Computed values

compound & space group & system & method & remark & result \\
\hline
orthorhombic S$_2$Sb$_2$Se & Pnma & - & r2SCAN with independent particles and HSE06's gap, where absorption reaches 1 per μm & by direct transitions alone, 0.23 eV above the indirect gap & photon energy at which absorption reaches 1 per μm 0.57 eV \\
orthorhombic O$_7$SbY$_3$ & Cmcm & - & HSE06 & - & theoretical band gap 4.9 eV \\
cubic zinc beryllium telluride Zn$_3$BeTe$_4$ & P$\bar{4}$3m & - & r2SCAN0 & - & volume 27 Å³ per atom \\
SrGa2S4 & Cccm & - & r2SCAN+rVV10 & - & density 3.61 g/cm³; energy above competing phases 14 meV/atom; cohesive energy 4.27 eV/atom \\
ZnSb4O9 & P2/c & - & HSE06 & - & theoretical band gap 3.5 eV \\
cubic BaO$_6$SnSrZr & F$\bar{4}$3m & - & r2SCAN & - & density 6.24 g/cm³; energy above competing phases 20 meV/atom; cohesive energy 6.02 eV/atom \\
triclinic CaO$_8$Si$_3$Zn & P$\bar{1}$ & - & HSE06 & - & theoretical least direct gap 6.08 eV \\
rhombohedral sodium holmium selenide NaHoSe$_2$ & R$\bar{3}$m & temperature: 300, grain: 20, mass of: Na, mass: 6.9 & Boltzmann equation in r2SCAN, with Na's mass set to 6.9 & - & mean lattice thermal conductivity in grains of 20 nm at 300 K by the Boltzmann equation in r2SCAN, with one element's mass changed 1.87 W/(m K) \\
tetragonal ordered Mg$_{0.5}$Hg$_{0.5}$Te & I$\bar{4}$2d & (110) face & r2SCAN & - & ionization energy 5.6 eV \\
orthorhombic O$_5$Si$_2$Sr & Cmce & - & r2SCAN & - & free path beyond which half of the heat is carried at 300 K by the Boltzmann equation in r2SCAN 25.4 nm; mean lattice thermal conductivity with one isotope of each element at 300 K by the Boltzmann equation in r2SCAN 6.10 W/(m K); share of the heat-carrying phonons' scattering that is by four-phonon collisions at 300 K by the Boltzmann equation in r2SCAN 5.9 % \\
monoclinic sodium silver chloride NaAgCl$_4$ & P2$_1$/c & - & a thermal average over PBEsol's bands (fitted to HSE06's) & - & electrons' conductivity mass on HSE06's bands 1.299 mₑ \\
tetragonal ordered Hg$_{0.5}$Zn$_{0.5}$Te & P$\bar{4}$m2 & - & r2SCAN+rVV10 & - & volume 31 Å³ per atom \\
tetragonal potassium tantalum oxide K$_3$Ta$_2$O$_7$ & I4/mmm & - & r2SCAN & - & shear modulus 57 GPa; Young's modulus 144 GPa \\
huntite-type yttrium gallium borate & - & - & r2SCAN & - & volume 10 Å³ per atom \\
rhombohedral C$_2$N$_3$Ti$_8$ & R$\bar{3}$m & spin-orbit: if heavy & isotropic Eliashberg theory in r2SCAN & - & superconducting temperature by isotropic Eliashberg theory in r2SCAN, with any correction for spin-orbit coupling 0.0 K \\
hexagonal GeN$_2$Sc$_3$ & P6$_3$/mmc & - & r2SCAN & - & spread of the superconducting gap over the Fermi surface in r2SCAN, with any correction for spin-orbit coupling 245 %; London penetration depth without defects in r2SCAN, with any correction for spin-orbit coupling 64 nm; coherence length without defects in r2SCAN, with any correction for spin-orbit coupling 2846 nm; product of λ and the phonons' mean square energy in r2SCAN, with any correction for spin-orbit coupling 217 meV²; logarithmic mean energy of the phonons that couple in r2SCAN, with any correction for spin-orbit coupling 11.1 meV \\